Simulation summary

r²SCAN+rVV10 with HSE06 band edges predicts that P6_3/mmc MoTe2(0001) on top of Fm-3m Cs2SnCl6(111) has an Ev(MoTe2) - Ev(Cs2SnCl6) of 2.72 eV and an Ec(MoTe2) - Ec(Cs2SnCl6) of 0.0132 eV.

r²SCAN+rVV10 with HSE06 band edges predicts that a R-3m Bi(0001) contact on Fddd Sc2Se3(001) (remark: this method failed a lab check: a barrier's change between two metals on one substrate) has a Schottky barrier height for electrons of 0.260 eV and a Schottky barrier height for holes of 0.989 eV.

r²SCAN+rVV10 gives R-3 CaSnF6(01-12) on a Pn-3m Cu2O(111) substrate a work per unit area to separate the interface into two free surfaces of 0.809 J/m2, a minimum atom–atom distance between film and substrate of 1.81 Å and a dipole-induced potential shift at the interface of -0.647 eV.

r²SCAN+rVV10 predicts that Fm-3m Rb2O(111) on a P4_12_12 SiO2(101) substrate has a minimum atom–atom distance between film and substrate of 2.73 Å and a dipole-induced potential shift at the interface of -5.97 eV.

r²SCAN+rVV10 with HSE06 band edges gives I4/m CsAgO(101) on Pnma SrCaGe(101) an Ev(CsAgO) - Ev(SrCaGe) of -2.55 eV and an Ec(CsAgO) - Ec(SrCaGe) of -0.672 eV.

r²SCAN+rVV10 predicts that rock salt-structured MgO(110) with a W(110) overlayer has a separation between the metal and substrate slabs of 2.25 Å.

r²SCAN+rVV10 predicts that P6_3mc BeO(10-10) on a Fm-3m PbSe(100) substrate has a work per unit area to separate the interface into two free surfaces of 0.813 J/m2, a minimum atom–atom distance between film and substrate of 2.50 Å and a dipole-induced potential shift at the interface of 0.237 eV.

r²SCAN+rVV10 with HSE06 band edges predicts that Fd-3m Si(100) on top of I4_1/a BaWO4(001) has an Ev(Si) - Ev(BaWO4) of 4.31 eV and an Ec(Si) - Ec(BaWO4) of -0.788 eV.

r²SCAN+rVV10 predicts that P6_3/mmc LaSeF(0001) on a Pnma SrV2O6(100) substrate has a work per unit area to separate the interface into two free surfaces of 0.534 J/m2, a minimum atom–atom distance between film and substrate of 2.36 Å and a dipole-induced potential shift at the interface of -0.785 eV.

r²SCAN+rVV10 gives P6_3/mmc AuSn(0001) on a Fm-3m Au(111) substrate a work per unit area to separate the interface into two free surfaces of 1.67 J/m2, a minimum atom–atom distance between film and substrate of 2.65 Å and a Φ(AuSn) − Φ(Au) of -0.806 eV.

r²SCAN+rVV10 with HSE06 band edges gives antimonene on HfSe2 an Ec(antimonene) - Ec(HfSe2) of 1.22 eV.

r²SCAN+rVV10 with HSE06 band edges gives TiO2(101) (anatase type) with a Rh(001) overlayer a Schottky barrier height for electrons of 0.454 eV. In the lab, Rh on TiO2 (rutile) shows a Schottky barrier for electrons of 0.6 eV (n-type, in air).

r²SCAN+rVV10 with HSE06 band edges predicts that a P6/mmm YbSi2(11-20) contact on Fm-3m Cs2PtCl6(111) (remark: this method failed a lab check: a barrier's change between two metals on one substrate) has a Schottky barrier height for electrons of 1.43 eV and a Schottky barrier height for holes of 1.72 eV.

r²SCAN+rVV10 predicts that P6/mmm Li3N(10-10) on a R-3c Al2O3(11-23) substrate has a work per unit area to separate the interface into two free surfaces of 2.47 J/m2, a minimum atom–atom distance between film and substrate of 1.81 Å and a dipole-induced potential shift at the interface of -0.772 eV.

r²SCAN gives MgMo on amorphous SiO2 (remark: a learned potential made the glass) an EWF of 3.41 eV, a work function of the separated electrode of 3.34 eV and a rigid work of separation of 1.39 J/m2.

r²SCAN+rVV10 gives Fm-3m KF(100) on a Fd-3m Ge(100) substrate a work per unit area to separate the interface into two free surfaces of 0.285 J/m2, a minimum atom–atom distance between film and substrate of 1.92 Å and a dipole-induced potential shift at the interface of -2.28 eV.

r²SCAN+rVV10 predicts that P6_3/mmc Mg(0001) on a F-43m CdTe(110) substrate (remark: this method failed a lab check: work of separation) has a work per unit area to separate the interface into two free surfaces of 0.544 J/m2.

r²SCAN gives the GaHf2C (10-10) surface (P6_3/mmc, no. 194) a surface formation energy of 1.96 J/m2.

HSE06+SOC gives the Si1−xGex (x = 0.9375)/Si1−xGex (x = 0.90625) heterojunction grown on Si(001) an Ec(Si0.09375Ge0.90625) - Ec(Si0.0625Ge0.9375) of -0.0178 eV, an Ev(Si0.0625Ge0.9375) - Ev(Si0.09375Ge0.90625) of 0.0321 eV, a computed bandgap of Si0.0625Ge0.9375 of 0.498 eV and a computed bandgap of Si0.09375Ge0.90625 of 0.513 eV.

r²SCAN+rVV10 with HSE06 band edges predicts that monolayer Sb2Te3 stacked on monolayer BiOBr (remark: this method failed a lab check: barrier for holes) has an Ev(BiOBr) - Ev(Sb2Te3) of -2.76 eV.

r²SCAN+rVV10 gives Im-3m Li(100) on a P-3m1 ZrTe2(0001) substrate a work per unit area to separate the interface into two free surfaces of 1.28 J/m2, a minimum atom–atom distance between film and substrate of 2.57 Å and a Φ(Li) − Φ(ZrTe2) of -1.96 eV.

r²SCAN+rVV10 predicts that I4_1/amd Sn(100) on a R32 Ni3S2(10-11) substrate, fit 2 has a work per unit area to separate the interface into two free surfaces of 1.04 J/m2, a minimum atom–atom distance between film and substrate of 2.57 Å and a Φ(Sn) − Φ(Ni3S2) of -0.575 eV.

r²SCAN+rVV10 gives P2_1/m V2O5(001) on a P6_3/mmc InSe(0001) substrate a work per unit area to separate the interface into two free surfaces of 0.227 J/m2, a minimum atom–atom distance between film and substrate of 3.02 Å and a dipole-induced potential shift at the interface of 1.62 eV.

r²SCAN+rVV10 predicts that Fm-3m ZrB12(111) on a Fm-3m YB12(111) substrate, fit 2 has a work per unit area to separate the interface into two free surfaces of 6.64 J/m2, a minimum atom–atom distance between film and substrate of 1.77 Å and a Φ(ZrB12) − Φ(YB12) of -0.817 eV.